When NaGeP (space group P63mc) is calculated with r2SCAN+rVV10, the formation energy is -0.4 eV per atom. When Rh3Sb (space group Pm-3m, cubic) is calculated with r2SCAN meta-GGA, the formation energy is -0.3 eV per atom. We ran r2SCAN meta-GGA on LiBaIn2P3 (space group P63/mmc) and found that its formation energy is -0.6 eV per atom. When actinium oxychloride (AcOCl) (space group P4/nmm, tetragonal) is calculated with DFT (PBEsol), the formation energy is -3.2 eV per atom.